Computed values

Within DFT (r2SCAN), a Zn atom (neighbours O at 1.90, 2.04 and 2.12 Å; H at 1.66 Å; nearest metal Ga at 2.79 Å; 1.66 Å from the defect) at an O vacancy holding one H (charge +1; as H on metal; the missing O was bonded to 1 In and 3 Zn; nearest metals Zn at 1.9 Å, Zn at 1.9 Å, Zn at 2.3 Å, In at 2.4 Å and Ga at 3.6 Å) in a-InGaZnO4 model prepared by cooling at 270 K/ps (remark: such values missed their lab check; a learned potential made the glass; the sign means little, as η is near 1) is found to have a nuclear quadrupole coupling constant C_Q of ⁶⁷Zn of -25.4 MHz and an electric field gradient asymmetry parameter of 0.90.

A Zn atom (bonded to 5 O at 1.96 to 2.40 Å) in amorphous oxide with a metal composition of In:Ga:Zn = 5:1:6 (defect-free, quenched sample 1) was studied in DFT (r2SCAN) (remark: such values missed their lab check; a learned potential made the glass), where its nuclear quadrupole coupling constant C_Q of ⁶⁷Zn equals -16.8 MHz and its electric field gradient asymmetry parameter equals 0.84.

A Zn atom (bonded to 3 O; to 4 O without the defect; 2.44 Å from the defect) at an O vacancy (charge 0; the missing O was bonded to 1 In and 3 Zn; nearest metals In at 1.3 Å, Zn at 1.7 Å, Zn at 2.4 Å, Zn at 2.6 Å and Zn at 3.5 Å) in In-Zn-O in the amorphous phase (In:Zn at. ratio 1:2) was studied in LAK on r²SCAN geometries (remark: such values missed their lab check; a learned potential made the glass), where its nuclear quadrupole coupling constant C_Q of ⁶⁷Zn equals 32.8 MHz.

Within HSE06 on r²SCAN geometries, a Zn atom (bonded to 4 O; 3.70 Å from the defect) at interstitial H (charge -1; as a hydroxyl; nearest metals Zn at 2.3 Å, Zn at 2.4 Å, Ga at 2.5 Å, Zn at 2.5 Å and Zn at 2.6 Å) in Ga-Zn-O in the amorphous phase (Ga:Zn at. ratio 1:5) (remark: such values missed their lab check; a learned potential made the glass; it may ionize in a larger cell; metals trap two of the electrons, and in HSE06 such forms are almost never as stable as charge +1; includes a lasting rearrangement of the glass) is found to have a nuclear quadrupole coupling constant C_Q of ⁶⁷Zn of -30.0 MHz.

A Zn atom (bonded to 4 O; 3.38 Å from the defect) at interstitial H (charge -1; as a hydroxyl; nearest metals Zn at 2.5 Å, Zn at 2.6 Å, Zn at 2.7 Å, Ga at 2.8 Å and Ga at 2.8 Å) in amorphous oxide with a metal composition of In:Ga:Zn = 1:3:6 was studied in HSE06 on r²SCAN geometries (remark: such values missed their lab check; a learned potential made the glass; metals trap two of the electrons, and in HSE06 such forms are almost never as stable as charge +1), where its nuclear quadrupole coupling constant C_Q of ⁶⁷Zn equals -27.1 MHz.

A Zn atom (bonded to 4 O; 3.75 Å from the defect) at an O vacancy holding one H (charge +1; as H on metal; the missing O was bonded to 3 In and 1 Zn; nearest metals Zn at 2.0 Å, In at 2.2 Å, In at 2.2 Å, In at 2.7 Å and Zn at 3.3 Å) in In-Zn-O in the amorphous phase (In:Zn at. ratio 1:1) was studied in DFT (r2SCAN) (remark: such values missed their lab check; a learned potential made the glass), where its nuclear quadrupole coupling constant C_Q of ⁶⁷Zn equals 21.0 MHz and its electric field gradient asymmetry parameter equals 0.69.

A Zn atom (bonded to 5 O; 3.37 Å from the defect) at interstitial H (charge +1; as a hydroxyl; nearest metals Zn at 2.4 Å, In at 2.5 Å, In at 2.6 Å, In at 2.7 Å and In at 2.7 Å) in amorphous oxide with a metal composition of In:Ga:Zn = 4:1:1 was studied in DFT (r2SCAN) (remark: such values missed their lab check; a learned potential made the glass), where its nuclear quadrupole coupling constant C_Q of ⁶⁷Zn equals 40.8 MHz and its electric field gradient asymmetry parameter equals 0.65.

Within r²SCAN with semicore states, a Zn atom (bonded to 4 O at 1.92 to 2.07 Å) in amorphous In-Ga-Zn oxide (In:Ga:Zn = 1:1:2) (defect-free, quenched sample 5) (remark: such values missed their lab check; a learned potential made the glass) is found to have a nuclear quadrupole coupling constant C_Q of ⁶⁷Zn of -21.2 MHz.

Within HSE06 on r²SCAN geometries, a Zn atom (bonded to 4 O; 3.83 Å from the defect) at interstitial H (charge +1; as a hydroxyl; nearest metals Zn at 2.5 Å, Zn at 2.5 Å, Zn at 2.6 Å, Zn at 2.6 Å and Zn at 2.6 Å) in In-Zn-O in the amorphous phase (In:Zn at. ratio 1:3) (remark: such values missed their lab check; a learned potential made the glass; includes a lasting rearrangement of the glass) is found to have a nuclear quadrupole coupling constant C_Q of ⁶⁷Zn of 14.3 MHz.

Within LAK on r²SCAN geometries, a Zn atom (bonded to 5 O; 3.80 Å from the defect) at an O vacancy (charge 0; the missing O was bonded to 3 In and 1 Ga; nearest metals In at 2.0 Å, In at 2.1 Å, In at 2.3 Å, Ga at 2.6 Å and In at 3.5 Å) in amorphous In-Ga-Zn oxide (In:Ga:Zn = 5:1:3) (remark: such values missed their lab check; a learned potential made the glass; it may ionize in a larger cell) is found to have a nuclear quadrupole coupling constant C_Q of ⁶⁷Zn of -8.4 MHz.

A Zn atom (bonded to 3 O and 1 H; to 4 O without the defect; 1.67 Å from the defect) at an O vacancy holding one H (charge -1; as H on metal; the missing O was bonded to 1 Ga and 2 Zn; nearest metals Zn at 1.6 Å, Zn at 1.7 Å, Zn at 2.1 Å, Zn at 2.2 Å and Zn at 3.3 Å) in amorphous oxide with a metal composition of In:Ga:Zn = 1:1:4 was studied in DFT (r2SCAN) (remark: such values missed their lab check; a learned potential made the glass; it may ionize in a larger cell; metals trap two of the electrons, and in HSE06 such forms are almost never as stable as charge +1; includes a lasting rearrangement of the glass), where its nuclear quadrupole coupling constant C_Q of ⁶⁷Zn equals 42.0 MHz and its electric field gradient asymmetry parameter equals 0.28.

Within LAK on r²SCAN geometries, a Zn atom (neighbours O at 1.96, 2.00 and 2.00 Å; H at 1.69 and 2.07 Å; nearest metal Ga at 2.94 Å; 1.69 Å from the defect) at an O vacancy holding two H (charge 0; as two H on metals; the missing O was bonded to 1 In, 1 Ga and 2 Zn; nearest metals Zn at 1.7 Å, Ga at 1.9 Å, Zn at 2.3 Å, In at 2.4 Å and Zn at 3.5 Å) in amorphous oxide with a metal composition of In:Ga:Zn = 1:3:2 (remark: such values missed their lab check; a learned potential made the glass) is found to have a nuclear quadrupole coupling constant C_Q of ⁶⁷Zn of -9.7 MHz and an electric field gradient asymmetry parameter of 0.64.

Within DFT (r2SCAN), a Zn atom (bonded to 4 O at 1.93 to 2.00 Å) in amorphous oxide with a metal composition of In:Ga:Zn = 2:1:2 (defect-free, quenched sample 2) (remark: such values missed their lab check; a learned potential made the glass) is found to have a nuclear quadrupole coupling constant C_Q of ⁶⁷Zn of -8.4 MHz and an electric field gradient asymmetry parameter of 0.74.

A Zn atom (bonded to 5 O; to 4 O without the defect; 3.92 Å from the defect) at interstitial H (charge -1; as H on metal; nearest metals Zn at 1.6 Å, Zn at 1.9 Å, Zn at 2.4 Å, Zn at 2.4 Å and Zn at 2.9 Å) in In-Zn-O in the amorphous phase (In:Zn at. ratio 1:5) was studied in HSE06 on r²SCAN geometries (remark: such values missed their lab check; a learned potential made the glass; usually not the lowest form at this charge), where its nuclear quadrupole coupling constant C_Q of ⁶⁷Zn equals -19.2 MHz.

A Zn atom (bonded to 4 O; 3.37 Å from the defect) at interstitial H (charge +1; as a hydroxyl; nearest metals Zn at 2.4 Å, In at 2.7 Å, In at 2.7 Å, Zn at 2.8 Å and In at 2.9 Å) in In-Zn-O in the amorphous phase (In:Zn at. ratio 2:1) was studied in HSE06 on r²SCAN geometries (remark: such values missed their lab check; a learned potential made the glass; includes a lasting rearrangement of the glass; the sign means little, as η is near 1), where its nuclear quadrupole coupling constant C_Q of ⁶⁷Zn equals 20.9 MHz.

Within DFT (r2SCAN), a Zn atom (bonded to 4 O; 2.99 Å from the defect) at interstitial H (charge -1; as H on metal; nearest metals Ga at 1.6 Å, Zn at 2.0 Å, In at 2.7 Å, Zn at 3.0 Å and Zn at 3.3 Å) in amorphous In-Ga-Zn oxide (In:Ga:Zn = 4:2:3) (remark: such values missed their lab check; a learned potential made the glass; usually not the lowest form at this charge) is found to have a nuclear quadrupole coupling constant C_Q of ⁶⁷Zn of -22.3 MHz and an electric field gradient asymmetry parameter of 0.41.

A Zn atom (bonded to 4 O; 3.92 Å from the defect) at interstitial H (charge -1; as H on metal; nearest metals Ga at 1.6 Å, In at 2.1 Å, Ga at 2.9 Å, Ga at 3.3 Å and Ga at 3.7 Å) in amorphous oxide with a metal composition of In:Ga:Zn = 2:1:1 was studied in LAK on r²SCAN geometries (remark: such values missed their lab check; a learned potential made the glass; usually not the lowest form at this charge; includes a lasting rearrangement of the glass), where its nuclear quadrupole coupling constant C_Q of ⁶⁷Zn equals 20.7 MHz.